Computed values

Within r2SCAN+rVV10, a Si dangling bond back-bonded to two O and one Ge near the SiO2/Ge(001) interface (1.1 Å into the amorphous SiO2 from interface 2, total charge 0, reaction: Si• + H2 → Si-H + H) (remark: one path at one site in one model; the bonds that change differ from those named; the released atom ends up bonded, not free; an end point may not be fully relaxed; the path dips below its start; the same calculation in HSE06 missed its lab check) is found to have an E_IS relative to neutral DB + H2(g) of -0.71 eV.
an undercoordinated Si atom with two Si neighbours and one O neighbour near the interface of an Al-doped HfO2/SiO2 stack on Si(001) (0.4 Å into the Si from interface 4, the lower (001) face of Si against SiO2, total charge 0, reaction: Si• + H2 → Si-H + H) was studied in r2SCAN+rVV10 (remark: one path at one site in one model; the released atom ends up bonded, not free; an end point may not be fully relaxed; the path dips below its start; the reactants have a lower arrangement; the same calculation in HSE06 missed its lab check), where its E_IS relative to neutral DB + H2(g) equals 0.09 eV.